Computed values

| Formula | Symmetry | Case | Theory | Remark | Formation energy [eV] |
|---|---|---|---|---|---|
| MoTaSe3Te | Pmm2 | neutral molybdenum-on-tantalum antisite (MoTa) (next to 6 Se), 24-atom cell, from the pure elements | PET-MAD-S 1.6 (machine-learned potential) | doubtful: it includes the strain energy of another functional's geometry | 0.7 |